Relaxed structures from a DFT study of Ge on Al's site at the threading screw (c-type) dislocation in AlN (P63mc)

They can include metastable forms and reference structures, such as a clean host or a free molecule. Learned potentials proposed many of the starting structures, and made any amorphous part.

The defect in the dipole's cell (Al335GeN336, charge +1), relaxed in r2SCAN:
672
Lattice="17.0646 -18.8737 2.4891 20.2065 18.8737 -2.4891 0 0 9.9566" pbc="T T T"
N 26.646 11.681 -1.417
N 17.378 11.673 -1.327
N 15.844 14.331 -1.306
N 20.463 11.69 -1.204
N 23.556 11.692 -1.235
N 18.917 14.402 -1.095
Al 14.228 9.889 -1.024
N 22.012 14.401 -1.047
Al 26.671 9.881 -0.872
Al 15.799 7.222 -0.825
Al 17.353 9.88 -0.765
Al 15.8 12.536 -0.821
N 20.459 17.106 -0.792
Al 25.114 7.191 -0.745
Al 20.456 9.884 -0.653
Al 23.562 9.887 -0.69
Al 25.122 12.578 -0.674
Al 17.343 4.504 -0.558
Al 18.899 7.188 -0.648
Al 22.007 7.188 -0.621
Al 18.906 12.579 -0.62
Al 22.014 12.582 -0.572
Al 20.449 4.497 -0.467
Al 23.566 4.493 -0.52
Al 17.353 15.265 -0.506
Al 20.464 15.275 -0.386
Al 18.896 1.81 -0.233
Al 22.006 1.809 -0.223
N 4.914 4.51 -0.11
N 31.162 1.831 0.04
Al 1.806 0.886 0.091
Al 4.901 0.886 0.089
Al 35.962 0.883 0.143
N 7.98 4.62 0.092
Al 14.112 -0.921 0.196
Al 7.943 0.93 0.247
N 9.335 2.08 0.171
N 32.829 4.509 0.223
Al 26.549 -0.92 0.266
Al 32.769 0.922 0.283
N 9.598 7.214 0.398
Al 15.763 -3.579 0.492
Al 25.06 -3.594 0.52
Al 6.456 3.599 0.478
N 11.155 9.904 0.541
N 11.066 -4.502 0.599
N 11.159 4.511 0.584
N 29.772 -4.485 0.68
Al 29.661 -1.514 0.69
Al 11.064 1.502 0.671
N 29.705 4.499 0.69
Al 12.664 -3.528 0.823
Al 7.979 6.353 0.804
N 12.708 7.212 0.757
Al 26.592 -6.348 0.885
Al 28.052 -3.765 0.912
Al 31.308 3.535 0.915
Al 9.448 3.776 0.879
N 28.186 7.189 0.884
N 14.256 9.908 0.878
N 12.872 1.966 1.034
N 26.633 9.875 1.027
N 7.98 -4.486 1.055
N 31.476 -1.936 1.132
N 26.611 4.49 1.127
N 14.279 4.558 1.094
N 15.815 7.215 1.075
N 17.362 9.899 1.134
N 15.809 12.599 1.075
Al 11.131 -6.285 1.179
N 9.565 -1.733 1.222
Al 11.117 6.308 1.164
N 25.08 7.187 1.151
N 20.452 9.893 1.247
N 23.542 9.894 1.21
N 25.093 12.595 1.228
Al 9.573 -8.99 1.321
Al 29.735 -6.294 1.267
N 4.905 -4.476 1.347
N 28.163 1.76 1.285
N 17.343 4.475 1.342
Al 29.779 6.285 1.287
N 18.9 7.182 1.252
N 21.994 7.182 1.28
Al 12.67 9.001 1.316
N 18.909 12.604 1.279
N 22.001 12.601 1.327
N 20.44 4.473 1.434
N 23.539 4.472 1.383
N 17.363 15.308 1.387
Al 9.567 -3.616 1.51
N 6.433 -1.774 1.527
Al 28.222 8.982 1.469
Al 14.222 11.69 1.477
N 20.458 15.302 1.513
Al 8.018 -6.299 1.552
Al 31.337 -3.665 1.638
N 34.412 -1.751 1.643
N 15.765 1.75 1.577
N 25.064 1.765 1.569
Al 28.198 3.642 1.591
Al 12.702 3.684 1.555
Al 14.234 6.346 1.573
Al 26.657 6.304 1.642
Al 15.786 9.007 1.621
N 3.355 -1.77 1.669
N 18.875 1.77 1.668
N 21.98 1.77 1.679
Al 25.105 8.984 1.719
Al 26.655 11.651 1.666
Al 15.793 14.37 1.75
Al 17.332 6.297 1.811
Al 18.895 8.986 1.8
Al 22.002 8.986 1.835
Al 17.347 11.682 1.75
Al 23.559 11.682 1.843
Al 6.473 -3.608 1.916
Al 15.768 3.607 1.912
Al 20.443 6.291 1.912
Al 23.551 6.293 1.862
Al 20.453 11.682 1.873
N 17.296 -0.929 1.989
N 20.415 -0.922 1.98
N 23.514 -0.928 2.016
N 1.798 0.926 1.991
N 4.903 0.932 1.994
N 35.948 0.931 2.038
Al 25.101 3.609 1.964
Al 18.901 14.375 1.982
Al 22.011 14.376 2.03
Al 3.365 -3.6 2.077
N 14.09 -0.975 2.116
N 7.948 0.944 2.112
Al 18.878 3.601 2.073
Al 21.988 3.601 2.09
N 26.539 -0.957 2.159
Al 7.886 -0.884 2.221
Al 10.672 -0.712 2.203
Al 29.381 0.795 2.182
Al 14.132 0.947 2.185
N 32.745 0.97 2.2
N 18.867 -14.375 2.331
N 18.866 -3.61 2.257
N 21.979 -3.61 2.277
Al 4.9 -0.909 2.336
Al 32.795 -0.944 2.257
Al 17.309 0.911 2.334
Al 26.531 0.904 2.265
Al 20.459 17.067 2.28
N 15.742 -14.375 2.428
N 20.426 -6.294 2.437
N 15.748 -3.617 2.387
N 25.086 -3.62 2.428
N 29.493 -0.959 2.405
Al 1.809 -0.908 2.378
Al 35.971 -0.907 2.381
Al 20.42 0.912 2.368
Al 23.514 0.913 2.362
N 10.977 1.005 2.435
N 6.473 3.625 2.384
N 17.313 -11.688 2.514
N 20.425 -11.678 2.482
N 18.872 -8.989 2.518
N 17.316 -6.299 2.49
N 23.541 -6.301 2.534
N 23.523 -11.642 2.602
N 15.765 -9.002 2.632
N 21.979 -8.976 2.55
N 14.199 -11.677 2.695
N 25.1 -8.988 2.732
N 14.206 -6.339 2.69
N 12.635 -3.681 2.728
Al 15.735 -1.767 2.725
Al 18.858 -1.78 2.663
Al 21.956 -1.781 2.682
Al 3.356 1.784 2.674
N 9.553 3.703 2.738
N 8.025 6.333 2.704
N 26.648 -6.309 2.786
N 28.164 -3.656 2.789
Al 25.009 -1.794 2.817
Al 6.437 1.789 2.772
Al 34.399 1.771 2.795
N 31.288 3.68 2.816
Al 17.319 -15.293 2.878
Al 20.423 -15.293 2.854
N 12.641 -8.993 2.887
Al 20.418 -4.478 2.912
Al 18.876 -12.596 3.032
N 11.075 -11.68 3
Al 17.321 -4.479 2.965
Al 23.512 -4.488 2.999
Al 9.492 1.856 3.042
Al 4.908 4.488 2.965
Al 14.212 -15.291 3.052
Al 15.774 -12.594 3.137
Al 21.97 -12.585 3.077
Al 17.331 -9.898 3.144
Al 20.424 -9.887 3.106
Al 18.876 -7.184 3.069
Al 21.969 -7.178 3.096
N 11.083 -6.303 3.08
Ge 28.073 -1.81 3.093
N 11.158 6.285 3.064
Al 23.512 -9.868 3.22
N 9.533 -8.991 3.219
Al 15.787 -7.205 3.192
N 29.774 -6.254 3.17
Al 14.239 -4.538 3.174
Al 7.977 4.527 3.224
N 29.735 6.297 3.189
N 12.709 8.982 3.216
Al 14.229 -9.889 3.326
Al 25.065 -7.195 3.276
Al 26.57 -4.517 3.287
Al 12.723 -1.959 3.316
Al 32.895 4.538 3.261
Al 12.671 -12.581 3.385
N 9.424 -3.723 3.379
Al 31.392 1.961 3.401
N 28.191 8.987 3.369
N 14.261 11.687 3.374
Al 26.632 -9.873 3.472
Al 12.678 -7.202 3.477
N 7.957 -6.33 3.452
N 31.32 -3.518 3.546
N 12.668 3.528 3.452
N 28.075 3.718 3.46
N 14.248 6.278 3.467
N 26.608 6.327 3.542
Al 9.564 7.198 3.469
N 15.807 8.984 3.519
Al 11.122 -9.895 3.625
Al 28.182 -7.181 3.583
N 25.082 8.993 3.619
Al 11.122 9.893 3.621
N 17.37 11.681 3.646
N 26.637 11.669 3.567
N 15.837 14.384 3.631
Al 11.1 -4.514 3.665
Al 11.073 4.502 3.682
N 17.347 6.272 3.71
N 18.907 8.976 3.699
N 21.999 8.982 3.736
N 23.552 11.697 3.744
Al 9.567 -7.209 3.838
Al 29.726 -4.489 3.782
N 6.431 -3.575 3.825
N 10.963 -1.368 3.799
N 29.624 1.348 3.838
N 15.784 3.565 3.803
Al 29.75 4.512 3.759
N 20.444 6.273 3.811
N 23.535 6.275 3.764
Al 12.661 7.194 3.847
N 20.46 11.689 3.774
N 25.072 3.572 3.873
N 18.919 14.394 3.884
N 22.016 14.402 3.931
N 3.344 -3.572 3.976
N 18.884 3.574 3.972
N 21.981 3.572 3.989
Al 28.215 7.203 3.954
Al 14.225 9.887 3.958
N 7.905 -0.865 4.069
N 14.122 0.868 4.099
N 26.542 0.861 4.112
Al 14.195 4.489 4.147
Al 26.663 9.877 4.11
Al 15.796 12.565 4.138
Al 7.97 -4.594 4.172
Al 9.288 -2.054 4.203
N 4.885 -0.875 4.235
N 32.823 -0.861 4.18
N 17.306 0.878 4.227
Al 26.609 4.589 4.243
Al 15.775 7.192 4.152
Al 25.09 7.217 4.236
Al 17.342 9.878 4.209
N 20.482 17.103 4.181
N 1.801 -0.877 4.276
N 35.969 -0.872 4.274
N 20.422 0.881 4.267
N 23.513 0.878 4.261
Al 12.451 1.765 4.253
Al 27.941 2.038 4.255
Al 18.885 7.186 4.328
Al 20.449 9.884 4.325
Al 23.554 9.895 4.29
Al 25.121 12.582 4.304
Al 4.906 -4.503 4.425
Al 31.29 -1.835 4.432
Al 17.311 4.494 4.417
Al 21.994 7.192 4.358
Al 18.905 12.574 4.358
Al 22.012 12.583 4.406
Al 20.43 4.497 4.511
Al 23.536 4.502 4.461
Al 17.362 15.257 4.472
N 15.802 -1.823 4.621
N 18.888 -1.81 4.562
N 21.997 -1.809 4.583
N 3.383 1.811 4.575
Al 15.703 1.804 4.596
Al 20.47 15.272 4.59
Al 6.436 -1.807 4.664
N 25.117 -1.807 4.712
Al 34.401 -1.808 4.668
N 6.52 1.812 4.674
Al 18.856 1.808 4.738
Al 25.061 1.811 4.7
N 34.456 1.827 4.691
N 17.312 -15.261 4.777
N 20.426 -15.26 4.755
N 20.439 -4.497 4.812
Al 3.355 -1.808 4.754
Al 21.969 1.811 4.762
N 14.193 -15.258 4.947
N 18.877 -12.577 4.932
N 17.329 -4.506 4.864
N 23.56 -4.499 4.902
N 28.238 -1.839 4.923
N 9.701 1.861 4.899
N 4.94 4.501 4.868
N 15.76 -12.576 5.036
N 21.986 -12.567 4.978
N 17.328 -9.896 5.043
N 20.435 -9.882 5.006
N 18.883 -7.194 4.969
N 21.994 -7.185 4.997
N 23.543 -9.87 5.119
N 15.787 -7.228 5.091
N 14.265 -4.616 5.07
N 12.911 -2.075 5.149
Al 17.342 -0.881 5.061
Al 20.433 -0.881 5.059
Al 23.533 -0.875 5.107
Al 1.828 0.887 5.069
Al 4.94 0.883 5.078
Al 36.008 0.887 5.111
N 8.058 4.519 5.114
Al 17.316 -17.089 5.182
N 14.21 -9.878 5.225
N 25.109 -7.196 5.172
N 26.677 -4.511 5.172
Al 14.302 -0.925 5.223
Al 26.685 -0.886 5.228
Al 8.132 0.924 5.176
N 31.561 2.066 5.231
N 32.909 4.612 5.159
N 12.651 -12.539 5.275
Al 18.884 -3.577 5.337
Al 32.97 0.939 5.315
Al 18.876 -14.393 5.409
N 26.669 -9.88 5.37
N 12.648 -7.207 5.379
Al 21.984 -3.578 5.355
N 9.611 7.2 5.367
Al 15.775 -14.393 5.506
N 11.09 -9.89 5.526
N 28.235 -7.19 5.48
Al 20.43 -6.277 5.516
Al 15.788 -3.595 5.453
Al 25.084 -3.578 5.521
Al 6.48 3.582 5.472
N 11.156 9.89 5.52
Al 17.333 -11.696 5.592
Al 20.426 -11.686 5.561
Al 18.882 -8.985 5.595
Al 21.974 -8.975 5.631
Al 17.338 -6.286 5.564
Al 23.531 -6.28 5.616
N 11.087 -4.504 5.564
Al 11.183 -1.498 5.65
N 11.179 4.505 5.575
Al 23.513 -11.668 5.689
Al 15.796 -9.002 5.712
N 9.537 -7.202 5.738
N 29.803 -4.483 5.664
Al 29.834 1.49 5.706
N 29.737 4.496 5.661
N 12.705 7.196 5.743
Al 14.237 -11.673 5.768
Al 25.078 -8.985 5.81
Al 14.267 -6.348 5.783
Al 9.581 3.531 5.8
Al 8.018 6.296 5.775
Al 26.633 -6.295 5.861
Al 12.797 -3.772 5.857
Al 28.178 -3.541 5.866
N 28.187 7.203 5.855
N 14.26 9.886 5.856
Al 12.678 -8.995 5.965
N 9.375 -1.96 6.015
Al 31.449 3.766 5.952
N 14.267 4.488 6.03
N 15.809 7.19 6.048
N 26.645 9.898 6.01
N 15.848 12.538 6.037
Al 11.125 -11.679 6.085
Al 11.129 -6.302 6.144
N 7.967 -4.551 6.076
N 28.023 1.949 6.069
N 26.61 4.547 6.147
N 25.079 7.207 6.136
N 17.37 9.873 6.108
N 12.681 1.738 6.195
Al 11.114 6.286 6.154
N 18.904 7.175 6.229
N 20.456 9.889 6.226
N 23.545 9.903 6.19
N 25.106 12.607 6.203
Al 9.574 -8.992 6.296
Al 29.733 -6.281 6.262
N 4.905 -4.47 6.325
N 31.35 -1.76 6.306
N 17.344 4.477 6.32
Al 29.779 6.302 6.254
N 21.997 7.181 6.259
Al 12.673 8.987 6.294
N 18.92 12.592 6.26
N 22.01 12.602 6.306
N 20.446 4.471 6.412
N 23.544 4.469 6.361
Al 28.229 8.996 6.447
Al 14.238 11.668 6.443
N 17.386 15.292 6.38
Al 9.545 -3.679 6.536
N 15.814 1.777 6.501
Al 12.679 3.618 6.484
Al 14.228 6.3 6.526
N 20.475 15.302 6.489
Al 8.012 -6.34 6.554
Al 31.318 -3.645 6.603
N 34.477 -1.781 6.57
N 6.482 -1.745 6.56
N 25.119 1.742 6.599
N 18.894 1.771 6.64
Al 28.188 3.673 6.602
Al 26.658 6.34 6.641
Al 15.787 8.987 6.593
Al 26.679 11.686 6.644
N 3.374 -1.766 6.654
N 22.001 1.767 6.663
Al 25.111 9.003 6.701
Al 17.368 11.647 6.729
Al 15.857 14.27 6.746
Al 17.335 6.294 6.789
Al 23.557 6.293 6.84
Al 18.903 8.975 6.778
Al 22.009 8.987 6.813
Al 23.57 11.69 6.821
Al 6.479 -3.603 6.895
Al 15.775 3.611 6.889
Al 25.113 3.604 6.943
Al 20.448 6.289 6.89
Al 20.465 11.678 6.852
N 17.343 -0.928 6.967
N 20.446 -0.923 6.959
N 23.566 -0.93 7
N 1.825 0.926 6.97
N 4.947 0.933 6.973
N 35.992 0.93 7.017
Al 18.886 3.602 7.048
Al 18.925 14.366 6.962
Al 22.028 14.377 7.008
N 17.335 -17.059 7.081
Al 3.371 -3.598 7.059
N 26.778 -0.978 7.14
N 14.299 -0.939 7.088
N 8.155 0.98 7.097
Al 21.998 3.599 7.071
N 18.883 -3.61 7.237
Al 8.116 -0.943 7.167
Al 11.573 0.719 7.178
Al 14.36 0.888 7.196
Al 26.749 0.95 7.217
N 32.945 0.932 7.178
N 18.884 -14.374 7.31
N 21.996 -3.612 7.254
Al 4.939 -0.907 7.319
Al 33.05 -0.888 7.295
Al 30.286 -0.693 7.286
Al 17.348 0.913 7.308
Al 20.442 0.911 7.346
Al 23.557 0.911 7.343
Al 20.489 17.065 7.265
N 15.772 -14.363 7.406
N 20.435 -6.297 7.416
N 15.772 -3.62 7.359
N 25.114 -3.617 7.414
N 11.271 -0.997 7.412
Al 1.831 -0.907 7.357
Al 36.018 -0.909 7.359
N 6.495 3.621 7.368
N 17.326 -11.683 7.492
N 20.438 -11.682 7.462
N 18.88 -8.99 7.496
N 21.989 -8.985 7.53
N 17.326 -6.301 7.465
N 23.55 -6.299 7.515
N 29.92 1.004 7.475
N 23.547 -11.674 7.585
N 15.775 -8.991 7.611
Al 18.888 -1.781 7.645
Al 3.383 1.784 7.649
N 14.224 -11.644 7.668
N 25.104 -8.999 7.707
N 14.223 -6.325 7.683
N 12.693 -3.696 7.716
Al 15.808 -1.784 7.747
Al 21.991 -1.782 7.659
Al 25.117 -1.769 7.748
Al 6.509 1.771 7.707
N 9.61 3.685 7.706
N 8.037 6.341 7.666
Al 20.44 -15.294 7.832
N 26.658 -6.333 7.75
N 28.227 -3.676 7.763
Al 34.466 1.79 7.815
N 31.341 3.687 7.817
Al 17.338 -15.29 7.856
N 12.646 -8.983 7.865
Al 17.336 -4.484 7.94
Al 20.431 -4.48 7.89
Al 4.92 4.48 7.947
Al 14.242 -15.271 8.012
Al 18.885 -12.595 8.011
N 11.089 -11.666 7.988
Al 18.883 -7.186 8.047
N 11.088 -6.278 8.045
Al 23.53 -4.48 7.981
Al 12.753 -1.851 8.019
Al 15.787 -12.583 8.112
Al 21.982 -12.594 8.059
Al 17.338 -9.894 8.123
Al 20.431 -9.89 8.085
Al 21.977 -7.182 8.074
Al 31.387 1.852 8.122
N 11.162 6.306 8.055
Al 23.523 -9.888 8.196
N 9.538 -8.972 8.198
Al 15.799 -7.198 8.18
Al 25.071 -7.203 8.246
N 29.781 -6.293 8.162
Al 14.268 -4.522 8.202
Al 26.616 -4.534 8.216
Al 8.005 4.54 8.153
N 29.738 6.277 8.154
N 12.711 8.992 8.194
Al 14.241 -9.869 8.307
Al 28.146 -1.947 8.324
Al 9.521 1.962 8.294
Al 32.921 4.523 8.289
N 28.196 8.977 8.347
N 14.264 11.683 8.345
Al 12.712 -12.526 8.37
Al 26.633 -9.888 8.447
N 7.998 -6.271 8.449
N 9.577 -3.521 8.434
N 12.822 3.727 8.354
N 14.289 6.333 8.428
Al 12.682 -7.19 8.451
N 31.453 -3.736 8.461
N 28.212 3.524 8.504
N 26.647 6.275 8.536
Al 9.566 7.2 8.452
N 15.819 9 8.495
Al 11.125 -9.879 8.606
Al 28.184 -7.195 8.565
Al 11.145 4.515 8.641
N 25.096 8.98 8.599
Al 11.12 9.887 8.598
Al 11.172 -4.496 8.662
Al 29.769 -4.511 8.734
N 17.361 6.281 8.692
N 23.549 6.268 8.739
N 18.915 8.975 8.679
N 22.005 8.979 8.714
Al 9.585 -7.188 8.829
N 6.462 -3.56 8.786
N 29.922 -1.4 8.831
N 11.282 1.375 8.775
N 15.817 3.579 8.799
N 25.101 3.559 8.835
Al 29.811 4.498 8.752
N 20.456 6.272 8.79
Al 12.678 7.208 8.813
N 18.906 3.574 8.948
Al 28.231 7.19 8.943
N 3.364 -3.571 8.957
N 14.341 0.87 9.043
N 22.002 3.572 8.969
Al 8.051 -4.485 9.13
N 8.125 -0.861 9.082
N 32.985 -0.88 9.134
N 26.743 0.856 9.135
Al 14.278 4.596 9.146
Al 9.793 -1.762 9.238
N 4.941 -0.873 9.211
N 17.364 0.879 9.207
N 20.452 0.881 9.245
N 23.566 0.877 9.236
Al 12.958 2.058 9.179
Al 26.68 4.494 9.2
Al 31.608 -2.065 9.275
N 1.826 -0.878 9.256
N 36.009 -0.877 9.257
Al 28.373 1.793 9.317
Al 4.937 -4.491 9.401
N 18.861 -1.808 9.545
N 3.353 1.813 9.548
Al 6.544 -1.8 9.58
N 15.724 -1.808 9.648
N 21.971 -1.811 9.557
N 25.054 -1.821 9.643
N 6.442 1.828 9.603
Al 15.811 1.81 9.637
Al 25.154 1.804 9.622
N 20.439 -15.26 9.732
Al 3.392 -1.805 9.725
Al 34.473 -1.817 9.705
N 34.366 1.808 9.716
N 17.325 -15.26 9.757
N 17.303 -4.498 9.843
N 20.423 -4.497 9.79
N 14.214 -15.254 9.917
N 18.878 -12.575 9.911
N 18.871 -7.19 9.948
N 23.533 -4.507 9.88
N 12.542 -1.856 9.876
N 15.765 -12.57 10.013
N 21.989 -12.574 9.958
N 17.321 -9.886 10.023
N 20.43 -9.883 9.985
N 21.981 -7.189 9.974
Al 20.415 -0.882 10.036
N 23.535 -9.879 10.094
N 15.762 -7.198 10.076
N 25.082 -7.227 10.146
N 26.593 -4.615 10.112
N 14.185 -4.516 10.093
Al 17.304 -0.879 10.05
Al 23.505 -0.879 10.067
Al 17.342 -17.088 10.164
N 14.206 -9.875 10.206
N 27.934 -2.073 10.152
N 12.663 -12.551 10.27
N 26.665 -9.882 10.349
N 12.634 -7.198 10.349
Al 18.867 -3.577 10.314
Al 21.967 -3.579 10.332
Al 18.885 -14.392 10.387
Al 15.785 -14.386 10.481
Al 20.428 -11.688 10.539
N 11.089 -9.89 10.504
N 28.22 -7.198 10.468
Al 17.325 -6.278 10.547
Al 20.421 -6.276 10.494
Al 17.333 -11.689 10.57
Al 18.877 -8.983 10.574
Al 21.97 -8.978 10.607
Al 23.518 -6.288 10.589
Al 23.516 -11.673 10.659
Al 15.785 -8.985 10.692
N 9.541 -7.195 10.725
Al 14.242 -11.67 10.755
Al 25.066 -9.002 10.787
Al 14.225 -6.294 10.755
Al 12.675 -8.985 10.943
Al 11.126 -11.683 11.058
N 17.301 -17.063 12.065
